DFT results

Calculations on Hg substituting for Cd in Cd2GeAs4 (Pnma) (1 in 8) with optB88-vdW (remark: doubtful: it includes the strain energy of another functional's geometry) yield a substitution energy of 0.55 eV.

Calculations on Bi substituting for Te (site 1 of 2) in In4Te2SeS (R3m) (1 in 8) with DFT (LDA) (remark: doubtful: it includes the strain energy of another functional's geometry) yield a substitution energy of 1.32 eV.

With DFT (r2SCAN), we obtain for Y5AgS4 (C2/m) an average distance from S to its 6 nearest neighbors of 2.788 Å.

With DFT (LDA), we obtain for PbSr₂Ba₂GeS₈ (Pm) a theoretical energy band gap of 1.26 eV.

With DFT (LDA), we obtain for the Cu₂NiTi(1 0 1) surface (P4/nmm) (8.8 Å slab) a N(E) within ~0.2 eV of E_F of 0.741 states/eV per atom.

With PBEsol+U, we obtain for Co substituting for Zn in zinc-blende ZnS (F-43m) (1 in 27) a theoretical largest spacing between adjacent energy levels near the Fermi level of 2.144 eV and a theoretical gap between the highest occupied and lowest unoccupied levels of 2.144 eV. Experiment gives undoped ZnS (sphalerite, F-43m) a band gap of 3.6 eV (at Γ).

With AM05, we obtain for a Pb-on-Ta substitution in monoclinic TaLaO₄ (P2₁/c) (25% Pb doping) a cell spin magnetic moment of 1 μB and a maximum atom-resolved spin moment of 0.409 μB.

With DFT (r2SCAN), we obtain for the (110) surface of Ta5Mo4Pt (P4/mmm) (9.1 Å film) a mean nearest-neighbour (NN) spacing of 2.694 Å, a vertical distance between the film's topmost and bottommost nuclei of 6.788 Å and a shortest interatomic distance of 2.650 Å.

Calculations on a neutral vacancy on the Zn sublattice (site 5 of 7) in ordered Cd₀.₁₂₅Zn₀.₈₇₅S₀.₇₅Se₀.₂₅ (P1) (32-atom host supercell) with AM05 (remark: doubtful: the moment doesn't fit the electron count, so bands are partly filled on this k-mesh) yield a cell spin magnetic moment of 0.991 μB and a maximum atom-resolved spin moment of 0.261 μB.

With DFT-PBEsol, we obtain for the neutral Si self-interstitial in CoLa₂Si (R3m) (28-atom cell, μ_i = μ_i(pure element)) a defect formation enthalpy ΔH_f of -0.78 eV.

Calculations on a Te-on-Sb substitution (site 1 of 2) in Ga₇As₅Sb₂ (Cm) (1-in-6 replacement) with DFT (LDA) (remark: doubtful: it includes the strain energy of another functional's geometry) yield a substitution energy of 0.18 eV.

Calculations on a Pd-on-Pt substitution in Ga₆PtCa (P4/mmm) (1-in-4 replacement) with rev-vdW-DF2 yield a N(E) within ~0.4 eV of E_F of 0.293 states/eV per atom.

Calculations on B substituting for Ge (site 5 of 6) in GeS2 (Pc) (1 in 12) with DFT-PBEsol yield a unit-cell parameter a of 6.783 Å, a length of lattice vector b of 22.14 Å, a unit cell dimension c of 6.784 Å, an average distance from the impurity site to the 4 nearest atoms of 1.914 Å and a relative change in volume per atom of -1.466 %.

Calculations on Zn₆S₅Se (C2) with hybrid DFT (HSE06) yield a theoretical direct gap E_g,dir of 3.067 eV.

Calculations on the NiSr₂O₃Cl(1 0 0) surface (P4/nmm) (9.5 Å slab) with DFT (r2SCAN) yield an E_vac − E_F of 4.52 eV.

With DFT (r2SCAN), we obtain for the VK₂Cl₃F(0 1 0) surface (Immm) (7.3 Å slab) (remark: not the ground state) an ionisation energy of 2.98 eV.